Calculated properties

We ran DFT (PBEsol) on KTiTe2 [R3m] (on the lattice of KZrTe2) and found that its longitudinal sound speed in the polycrystalline material is 3.270 km/s, its S-wave velocity of the polycrystalline material is 1.914 km/s and its Debye temperature derived from elastic moduli is 203.0 K.

When NiMg3 [Pm-3m] is calculated with PET-OMat-S (machine-learned potential), the longitudinal sound speed in the polycrystalline material is 5.585 km/s, the S-wave velocity of the polycrystalline material is 2.926 km/s and the Debye temperature derived from elastic moduli is 374.7 K.

When Mg2ZrTaN4 [Imma] (Imma ordering, 62% unlike pairs) is calculated with DFT (PBEsol), the longitudinal sound speed in the polycrystalline material is 7.847 km/s, the S-wave velocity of the polycrystalline material is 4.778 km/s and the Debye temperature derived from elastic moduli is 716.3 K.

We ran HSE06 hybrid DFT on TlYbBr3 [Pm-3m] (remark: doubtful: two programs disagree under PBEsol) and found that its longitudinal sound speed in the polycrystalline material is 2.599 km/s, its S-wave velocity of the polycrystalline material is 1.404 km/s and its Debye temperature derived from elastic moduli is 141.8 K.

When Pd7Al [Fm-3m] is calculated with GFN1-xTB (tight binding), the longitudinal sound speed in the polycrystalline material is 4.064 km/s, the S-wave velocity of the polycrystalline material is 1.491 km/s and the Debye temperature derived from elastic moduli is 202.5 K.

When Pt4Co4Al [I4/mmm] is calculated with r2SCAN meta-GGA, the longitudinal sound speed in the polycrystalline material is 4.784 km/s, the S-wave velocity of the polycrystalline material is 2.512 km/s and the Debye temperature derived from elastic moduli is 352.5 K.

We ran DFT (PBEsol) on PbO [Fm-3m] and found that its longitudinal sound speed in the polycrystalline material is 3.719 km/s, its S-wave velocity of the polycrystalline material is 1.904 km/s and its Debye temperature derived from elastic moduli is 245.2 K.

When La2Pd2O7 [Fd-3m] is calculated with PET-MAD-S 1.6 (machine-learned potential), the longitudinal sound speed in the polycrystalline material is 6.343 km/s, the S-wave velocity of the polycrystalline material is 3.313 km/s and the Debye temperature derived from elastic moduli is 467.2 K.

We ran PET-OMat-S (machine-learned potential) on Gd3In5O12 [Ia-3d] and found that its longitudinal sound speed in the polycrystalline material is 5.150 km/s, its S-wave velocity of the polycrystalline material is 2.655 km/s and its Debye temperature derived from elastic moduli is 363.4 K.

We ran GFN1-xTB (tight binding) on TaIr7 [Fm-3m] and found that its longitudinal sound speed in the polycrystalline material is 4.534 km/s, its S-wave velocity of the polycrystalline material is 2.680 km/s and its Debye temperature derived from elastic moduli is 360.6 K.

We ran DFT-LDA on HfCrIr6 [P4/mmm] and found that its longitudinal sound speed in the polycrystalline material is 5.512 km/s, its S-wave velocity of the polycrystalline material is 3.182 km/s and its Debye temperature derived from elastic moduli is 435.9 K.

When WMn2AlB4 [Pmmm] is calculated with DFT (PBEsol), the longitudinal sound speed in the polycrystalline material is 7.394 km/s, the S-wave velocity of the polycrystalline material is 4.381 km/s and the Debye temperature derived from elastic moduli is 693.6 K.

When Ba2CdSeO6 [Fm-3m] is calculated with SevenNet-0 (machine-learned potential), the longitudinal sound speed in the polycrystalline material is 5.163 km/s, the S-wave velocity of the polycrystalline material is 2.708 km/s and the Debye temperature derived from elastic moduli is 371.8 K.

We ran BEEF-vdW on BaSrHgGe [F-43m] (at the lattice parameters of BaSrHgSn) and found that its longitudinal sound speed in the polycrystalline material is 2.569 km/s, its S-wave velocity of the polycrystalline material is 1.577 km/s and its Debye temperature derived from elastic moduli is 156.2 K.

We ran PET-MAD-S 1.6 (machine-learned potential) on Ti6InBi [Pm-3] and found that its longitudinal sound speed in the polycrystalline material is 4.319 km/s, its S-wave velocity of the polycrystalline material is 1.817 km/s and its Debye temperature derived from elastic moduli is 232.4 K.

We ran DFT (PBEsol) on Sc6AlGaO [P42/mmc] and found that its longitudinal sound speed in the polycrystalline material is 6.325 km/s, its S-wave velocity of the polycrystalline material is 3.655 km/s and its Debye temperature derived from elastic moduli is 458.3 K.

When Co4Pt5In [P4/mmm] is calculated with DFT-LDA, the longitudinal sound speed in the polycrystalline material is 4.772 km/s, the S-wave velocity of the polycrystalline material is 2.397 km/s and the Debye temperature derived from elastic moduli is 336.9 K.

We ran r2SCAN meta-GGA on TaTiCo6 [Pmm2] (remark: doubtful) and found that its longitudinal sound speed in the polycrystalline material is 5.441 km/s, its S-wave velocity of the polycrystalline material is 2.860 km/s and its Debye temperature derived from elastic moduli is 415.2 K.

We ran SevenNet-l3i5 (machine-learned potential) on LuCu6N8 [Fm-3m] (at the lattice parameters of LuCu6O8) and found that its longitudinal sound speed in the polycrystalline material is 5.348 km/s, its S-wave velocity of the polycrystalline material is 1.513 km/s and its Debye temperature derived from elastic moduli is 217.1 K.

When NbPt2 [Fd-3m] is calculated with PET-OMat-S (machine-learned potential), the longitudinal sound speed in the polycrystalline material is 4.827 km/s, the S-wave velocity of the polycrystalline material is 2.536 km/s and the Debye temperature derived from elastic moduli is 329.5 K.

When SbGaO3 [Pm-3m] is calculated with MACE-MPA-0 (machine-learned potential), the longitudinal sound speed in the polycrystalline material is 6.471 km/s, the S-wave velocity of the polycrystalline material is 3.351 km/s and the Debye temperature derived from elastic moduli is 490.9 K.

We ran SevenNet-l3i5 (machine-learned potential) on La3Cu4Al4 [I-43m] and found that its longitudinal sound speed in the polycrystalline material is 4.207 km/s, its S-wave velocity of the polycrystalline material is 1.980 km/s and its Debye temperature derived from elastic moduli is 241.9 K.

We ran SevenNet-0 (machine-learned potential) on NaScRuH6 [F-43m] and found that its longitudinal sound speed in the polycrystalline material is 5.478 km/s, its S-wave velocity of the polycrystalline material is 2.820 km/s and its Debye temperature derived from elastic moduli is 453.8 K.

When CaAu4Sn [F-43m] is calculated with PET-OMat-S (machine-learned potential), the longitudinal sound speed in the polycrystalline material is 2.909 km/s, the S-wave velocity of the polycrystalline material is 1.169 km/s and the Debye temperature derived from elastic moduli is 142.1 K.

When V5CrFe4 [P4/mmm] is calculated with rVV10 (remark: doubtful), the longitudinal sound speed in the polycrystalline material is 6.605 km/s, the S-wave velocity of the polycrystalline material is 3.242 km/s and the Debye temperature derived from elastic moduli is 472.1 K.

When LiLuRhSb [F-43m] (at the lattice parameters of LiScRhSb) is calculated with SevenNet-0 (machine-learned potential), the longitudinal sound speed in the polycrystalline material is 4.318 km/s, the S-wave velocity of the polycrystalline material is 1.648 km/s and the Debye temperature derived from elastic moduli is 217.3 K.

We ran DFT (PBEsol) on SrCrO2 [P4/mmm] (at the lattice parameters of SrCuO2) and found that its longitudinal sound speed in the polycrystalline material is 6.347 km/s, its S-wave velocity of the polycrystalline material is 3.620 km/s and its Debye temperature derived from elastic moduli is 508.8 K.

We ran DFT (PBEsol) on TaCo4Cu [F-43m] and found that its longitudinal sound speed in the polycrystalline material is 5.729 km/s, its S-wave velocity of the polycrystalline material is 2.973 km/s and its Debye temperature derived from elastic moduli is 438.9 K.

We ran r2SCAN meta-GGA on Y2CoRu2 [Immm] and found that its longitudinal sound speed in the polycrystalline material is 4.745 km/s, its S-wave velocity of the polycrystalline material is 2.254 km/s and its Debye temperature derived from elastic moduli is 280.4 K.

When TiNb15 [Pm-3m] is calculated with PET-OMAD-S (machine-learned potential), the longitudinal sound speed in the polycrystalline material is 4.453 km/s, the S-wave velocity of the polycrystalline material is 1.529 km/s and the Debye temperature derived from elastic moduli is 199.5 K.

We ran DFT (PBEsol) on PdAgZnAl [P-43m] and found that its longitudinal sound speed in the polycrystalline material is 4.733 km/s, its S-wave velocity of the polycrystalline material is 2.216 km/s and its Debye temperature derived from elastic moduli is 303.4 K.

We ran r2SCAN meta-GGA on Co4Pt5Cu [P4/mmm] and found that its longitudinal sound speed in the polycrystalline material is 4.732 km/s, its S-wave velocity of the polycrystalline material is 2.442 km/s and its Debye temperature derived from elastic moduli is 343.0 K.